Crystal; System; Method; Remark; Percentage of sites favoring the +2 charge state energetically [%]; Percentage of sites favoring the 0 charge state energetically [%]
O vacancy in amorphous In-Ga-Sn-Zn oxide (In:Ga:Sn:Zn = 2:1:1:2); electron chemical potential at the CBM, 24 sampled sites that can bind excess electrons; HSE; "a learned potential made the glass; not checked against measurements"; 88; 12
O-vacancy defect in a-In-Sn-Zn-O of metal composition In:Sn:Zn = 4:1:1 (atomic); electron chemical potential at the CBM, 20 sampled sites that can bind excess electrons; HSE06 (relaxed in HSE06); "a learned potential made the glass; not checked against measurements"; 95; 5